Computed values

BLYP gives SnPb3SSe3 (I4mm) a hole effective mass (harmonic mean over directions) of 0.278 m_0 and a median optical excitation energy of 2.517 eV.

PBEsol gives Pb2MgSi2O7 (P-421m) a hole effective mass (harmonic mean over directions) of 2.612 m_0, an arithmetic mean of the Voigt and Reuss shear moduli of 35.13 GPa, a Hill-averaged Young's modulus of 91.69 GPa, an elastic tensor component C11 of 125.5 GPa and an elastic tensor component C12 of 64.45 GPa.

PBEsol gives copper cadmium germanium sulfide (Cu2CdGeS4) (P1) (remark: doubtful: the gap is so narrow that the bands may be inverted) a hole effective mass (harmonic mean over directions) of 0.203 m_0.

vdW-DF2 predicts that HgZn4S3Se2 (Imm2) has a hole effective mass (harmonic mean over directions) of 0.242 m_0.

PBEsol predicts that ZnMgSe2 (P1) has a hole effective mass (harmonic mean over directions) of 0.359 m_0 and an E − E(Pmc21 ordering) of 2.830 meV/atom.

r2SCAN gives Y2CuAgSe4 (Pm) ((001) biaxial strain, ε∥ = +2.4%, ε⊥ = 0) a hole effective mass (harmonic mean over directions) of 0.596 m_0, an energy difference ΔE with respect to the unstrained lattice of 11.65 meV/atom and a half-trace of the in-plane stress tensor (compression negative) of 3.056 GPa.

HLE16 gives Sb6TeO12 (R-3) (remark: doubtful) a hole effective mass (harmonic mean over directions) of 5.020 m_0.

r2SCAN gives PbSrTi2O6 (P4/mmm) (at 2 GPa) (remark: doubtful) a hole effective mass (harmonic mean over directions) of 1.396 m_0.

rev-vdW-DF2 gives Pb3As2O8 (C2/m) (remark: doubtful: it relaxed to a cell whose proportions differ from the given one's by over 8%) a hole effective mass (harmonic mean over directions) of 3.453 m_0.

rVV10 gives Cd4AtI7 (Cm) (remark: doubtful) a hole effective mass (harmonic mean over directions) of 0.769 m_0.

r²SCAN+rVV10 gives PdS6Br2 (P-1) a hole effective mass (harmonic mean over directions) of 1.285 m_0.

GLLB-SC predicts that MgHCl (P63/mmc) (biaxially strained by +2.25% in the (11-20) plane) has a hole effective mass (harmonic mean over directions) of 1.051 m_0.